Computed values

| crystal | space group | system | method | remark | result |
|---|---|---|---|---|---|
| cubic zinc sulfide ZnS | F-43m | screw-oriented perfect dislocation, Burgers vector 1/2⟨110⟩, line along ⟨110⟩, core structure: shuffle set, in the middle of a six-membered ring, dipole array with cores 19 Å apart | r²SCAN | the same calculation in HSE06 missed its lab check | E_HOMO − E_VBM(bulk), with bulk Eg = 2.71 eV 0.12 eV; lowest unoccupied level relative to the bulk VBM (bulk band gap 2.71 eV) 2.52 eV |
| cubic C | Fd-3m | vacancy-type Frank partial dislocation, 1/3⟨111⟩ partial dislocation, line along ⟨110⟩, fault in the (111) plane, core configuration of lowest energy found, periodic dipoles with 11 Å between cores | r²SCAN | the same calculation in HSE06 missed its lab check | E_HOMO − E_VBM(bulk), with bulk Eg = 4.38 eV -0.06 eV; lowest unoccupied level relative to the bulk VBM (bulk band gap 4.38 eV) 3.29 eV |
| Si | Fd-3m | perfect screw dislocation, Burgers vector 1/2⟨110⟩, line along ⟨110⟩, core structure: shuffle set, in the middle of a six-membered ring, dipole array with cores 19 Å apart | HSE06 on r2SCAN geometries | this method missed its lab check | E_HOMO − E_VBM(bulk), with bulk Eg = 1.15 eV 0.26 eV; lowest unoccupied level relative to the bulk VBM (bulk band gap 1.15 eV) 0.84 eV |
| cubic SiC | F-43m | screw-oriented perfect dislocation, Burgers vector 1/2⟨110⟩, line along ⟨110⟩, core structure: shuffle set, in the middle of a six-membered ring, dipole array with cores 15 Å apart | HSE06 on r2SCAN geometries | this method missed its lab check | E_HOMO − E_VBM(bulk), with bulk Eg = 2.23 eV 0.30 eV; lowest unoccupied level relative to the bulk VBM (bulk band gap 2.23 eV) 2.17 eV |
| GaSb | F-43m | 30° Shockley partial, Burgers vector 1/6⟨112⟩, line along ⟨110⟩, glide plane (111), core structure: Ga core: glide set, with its core atoms paired along the line; Sb core: glide set, unreconstructed, dipole array with cores 21 Å apart | r²SCAN | the same calculation in HSE06 missed its lab check; the cell has little or no gap, so it may not be converged; bands overlap or are partly filled | topmost filled level over both cores, measured from the top of the bulk valence band, at a bulk gap of 0.42 eV 0.03 eV; energy of the lowest empty state with respect to the top of the bulk valence band, taken over both cores, at a bulk energy gap of 0.42 eV 0.02 eV |
| BP | F-43m | Frank partial of interstitial type, Burgers vector 1/3⟨111⟩, line along ⟨110⟩, fault plane (111), lowest core structure found, dipole array with cores 16 Å apart | HSE06 on r2SCAN geometries | this method missed its lab check; the cell has little or no gap, so it may not be converged | topmost filled level over both cores, measured from the top of the bulk valence band, at a bulk gap of 1.96 eV 1.24 eV; energy of the lowest empty state with respect to the top of the bulk valence band, taken over both cores, at a bulk energy gap of 1.96 eV 1.46 eV |
| cubic BN | F-43m | Frank partial at the edge of an interstitial-type faulted loop, 1/3⟨111⟩ partial dislocation, line along ⟨110⟩, fault in the (111) plane, core configuration of lowest energy found, periodic dipoles with 12 Å between cores | r²SCAN | the same calculation in HSE06 missed its lab check; the cell has little or no gap, so it may not be converged; an electronic state is unsure; bands overlap or are partly filled | topmost filled level over both cores, measured from the top of the bulk valence band, at a bulk gap of 5.0 eV 2.30 eV; energy of the lowest empty state with respect to the top of the bulk valence band, taken over both cores, at a bulk energy gap of 5.0 eV 2.44 eV |
| cubic cadmium telluride CdTe | F-43m | Shockley partial of 90° character, dislocation with b = 1/6⟨112⟩ lying along ⟨110⟩ in the (111) slip plane, lowest-lying core structure located, periodic dipole model, 21 Å between cores | HSE06 on r2SCAN geometries | this method missed its lab check; the cell has little or no gap, so it may not be converged; may be wrong, to judge by measurements | topmost filled level over both cores, measured from the top of the bulk valence band, at a bulk gap of 1.52 eV 1.12 eV; energy of the lowest empty state with respect to the top of the bulk valence band, taken over both cores, at a bulk energy gap of 1.52 eV 1.36 eV |